{"formula": "copper indium diselenide", "sg": "No. 160", "case": "-2% strain applied along the [11-20] axis", "xc": "PET-OMat-S (machine-learned potential)", "energy relative to the unstrained cell [meV/atom]": 1.915, "uniaxial stress, positive in tension [GPa]": -1.194}
{"formula": "Cd₂SSe", "sg": "No. 8", "case": "+3% shear deformation between [100] and [010]", "xc": "PET-MAD-S 1.6 (machine-learned potential)", "energy relative to the unstrained cell [meV/atom]": 1.074, "shear stress [GPa]": 0.405}
{"formula": "HAlO2", "sg": "Pa-3", "case": "+2.4% uniaxial strain along [001]", "xc": "SevenNet-l3i5 (machine-learned potential)", "energy relative to the unstrained cell [meV/atom]": 4.110, "uniaxial stress, positive in tension [GPa]": 7.733}
{"formula": "MoSeTe", "case": "2D slab, isotropic in-plane strain of +2%", "xc": "GGA-PBEsol", "energy relative to the unstrained cell [meV/atom]": 9.595, "mean in-plane stress, positive in tension [N/m]": 2.330}
{"formula": "rock-salt LiCl", "sg": "Fm-3m", "case": "+1% uniaxial strain along [111]", "xc": "BLYP", "energy relative to the unstrained cell [meV/atom]": 0.237, "uniaxial stress, positive in tension [GPa]": 0.567}
{"formula": "RbKCl2", "sg": "P4/mmm", "case": "+1% uniaxial strain along [100]", "xc": "MACE-MPA-0 (machine-learned potential)", "energy relative to the unstrained cell [meV/atom]": 0.255, "uniaxial stress, positive in tension [GPa]": 0.235}
{"formula": "TaMo", "sg": "No. 166", "case": "under biaxial strain of +4.5% in the (0001) plane", "xc": "PET-OMAD-S (machine-learned potential)", "energy relative to the unstrained cell [meV/atom]": 54.74, "mean in-plane stress, positive in tension [GPa]": 12.57}
{"formula": "rock-salt AgCl", "sg": "Fm-3m", "case": "-1.6% uniaxial strain along [001]", "xc": "GGA-PBE", "energy relative to the unstrained cell [meV/atom]": 0.418, "uniaxial stress, positive in tension [GPa]": -0.380}
{"formula": "InGaS₃", "sg": "No. 155", "case": "under biaxial strain of +1.6% in the (0001) plane", "xc": "SevenNet-l3i5 (machine-learned potential)", "energy relative to the unstrained cell [meV/atom]": 5.119, "mean in-plane stress, positive in tension [GPa]": 2.386}
{"formula": "HfWO₅", "sg": "No. 31", "case": "-1% strain applied along the [100] axis", "xc": "SevenNet-0+D3(BJ) (machine-learned potential)", "energy relative to the unstrained cell [meV/atom]": 1.077, "uniaxial stress, positive in tension [GPa]": -2.389}
{"formula": "BaSrAl₈", "sg": "No. 65", "case": "+0.8% strain applied along the [100] axis", "xc": "SevenNet-0 (machine-learned potential)", "energy relative to the unstrained cell [meV/atom]": 0.123, "uniaxial stress, positive in tension [GPa]": 0.207}
{"formula": "GaIn₅N₆", "sg": "No. 156", "case": "under biaxial strain of +1.5% in the (11-20) plane", "xc": "PET-MAD-S 1.6 (machine-learned potential)", "energy relative to the unstrained cell [meV/atom]": 5.095, "mean in-plane stress, positive in tension [GPa]": 3.655}
{"formula": "Zn2SeTe", "sg": "P3m1", "case": "+4.5% shear strain between [11-20] and [1-100]", "xc": "PET-OMAD-S (machine-learned potential)", "energy relative to the unstrained cell [meV/atom]": 3.949, "shear stress [GPa]": 1.110}
{"formula": "Sc₃InGaN₅", "sg": "No. 8", "case": "+2.4% biaxial (001) strain at constant perpendicular cell length", "xc": "PET-OMat-S (machine-learned potential)", "energy relative to the unstrained cell [meV/atom]": 17.09, "mean in-plane stress, positive in tension [GPa]": 9.287}
{"formula": "Bi₂Sb₄SeTe₈", "sg": "No. 8", "case": "under biaxial strain of +4.5% in the (100) plane", "xc": "SevenNet-l3i5+D3(BJ) (machine-learned potential)", "energy relative to the unstrained cell [meV/atom]": 13.82, "mean in-plane stress, positive in tension [GPa]": 1.436}
{"formula": "TiSnS4", "sg": "Imma", "case": "+2% uniaxial strain along [100], other dimensions held", "xc": "PET-OMAD-S (machine-learned potential)", "energy relative to the unstrained cell [meV/atom]": 2.351, "uniaxial stress, positive in tension [GPa]": 1.740}
{"formula": "BaSrIrO₄", "sg": "No. 107", "case": "+4.5% shear deformation between [100] and [001]", "xc": "PET-OMAD-S (machine-learned potential)", "energy relative to the unstrained cell [meV/atom]": 4.430, "shear stress [GPa]": 2.212}
{"formula": "BiSb₃SeTe₅", "sg": "No. 160", "case": "+0.75% shear deformation between [100] and [010]", "xc": "PBE+D3(BJ)", "energy relative to the unstrained cell [meV/atom]": 0.167, "shear stress [GPa]": 0.226}
{"formula": "KLaSn₂O₆", "sg": "No. 123", "case": "under biaxial strain of -1% in the (110) plane", "xc": "PBEsol+SOC", "energy relative to the unstrained cell [meV/atom]": 2.610, "mean in-plane stress, positive in tension [GPa]": -3.172}
{"formula": "cubic barium zirconate", "case": "+2% biaxial (111) strain at constant perpendicular cell length", "xc": "PET-MAD-S 1.6 (machine-learned potential)", "energy relative to the unstrained cell [meV/atom]": 12.81, "mean in-plane stress, positive in tension [GPa]": 6.620}
{"formula": "In₄Se₃S", "case": "2D slab, isotropic in-plane strain of +2.4%", "xc": "PET-OMat-S+D3(BJ) (machine-learned potential)", "energy relative to the unstrained cell [meV/atom]": 8.103, "mean in-plane stress, positive in tension [N/m]": 1.491}
{"formula": "GeSi₇", "sg": "No. 6", "case": "+1.2% strain applied along the [001] axis", "xc": "Tersoff (force field)", "energy relative to the unstrained cell [meV/atom]": 1.280, "uniaxial stress, positive in tension [GPa]": 1.688}
{"formula": "La₂Au₃Sb", "sg": "No. 25", "case": "under biaxial strain of -0.5% in the (001) plane", "xc": "PET-MAD-S 1.6 (machine-learned potential)", "energy relative to the unstrained cell [meV/atom]": 0.331, "mean in-plane stress, positive in tension [GPa]": -0.422}
{"formula": "SnSi2CGe2", "sg": "P3m1", "case": "-1% uniaxial strain along [0001]", "xc": "PET-OMat-S (machine-learned potential)", "energy relative to the unstrained cell [meV/atom]": 0.692, "uniaxial stress, positive in tension [GPa]": -1.134}
{"formula": "Cd₃Se₂Te", "sg": "No. 36", "case": "+2% biaxial (010) strain at constant perpendicular cell length", "xc": "bond-order (force field)", "energy relative to the unstrained cell [meV/atom]": 7.757, "mean in-plane stress, positive in tension [GPa]": 1.986}
{"formula": "aluminum phosphate", "sg": "No. 186", "case": "under biaxial strain of -1.2% in the (0001) plane", "xc": "GGA-PBE", "energy relative to the unstrained cell [meV/atom]": 3.684, "mean in-plane stress, positive in tension [GPa]": -2.556}
{"formula": "rock-salt tin selenide", "sg": "No. 225", "case": "under biaxial strain of +1.2% in the (110) plane", "xc": "LDA", "energy relative to the unstrained cell [meV/atom]": 2.150, "mean in-plane stress, positive in tension [GPa]": 1.342}
{"formula": "ZrTiS₂Se₂", "sg": "No. 156", "case": "under biaxial strain of -3% in the (0001) plane", "xc": "PBE+D3(BJ)", "energy relative to the unstrained cell [meV/atom]": 17.89, "mean in-plane stress, positive in tension [GPa]": -4.587}
{"formula": "SrAl₆HfO₁₂", "sg": "No. 5", "case": "under biaxial strain of +0.75% in the (001) plane", "xc": "SevenNet-l3i5+D3(BJ) (machine-learned potential)", "energy relative to the unstrained cell [meV/atom]": 0.504, "mean in-plane stress, positive in tension [GPa]": 0.863}
{"formula": "Zn₄SnSiO₈", "sg": "No. 216", "case": "+2.4% shear deformation between [110] and [001]", "xc": "PET-OMat-S (machine-learned potential)", "energy relative to the unstrained cell [meV/atom]": 1.310, "shear stress [GPa]": 1.596}
{"formula": "Sr₂ZrSnO₆", "sg": "No. 83", "case": "under biaxial strain of -1% in the (001) plane", "xc": "MACE-MPA-0+D3(BJ) (machine-learned potential)", "energy relative to the unstrained cell [meV/atom]": 2.400, "mean in-plane stress, positive in tension [GPa]": -2.843}
{"formula": "SiGe₃N₄O₂", "sg": "No. 1", "case": "-1.6% strain applied along the [010] axis", "xc": "MACE-MPA-0+D3(BJ) (machine-learned potential)", "energy relative to the unstrained cell [meV/atom]": 1.465, "uniaxial stress, positive in tension [GPa]": -2.225}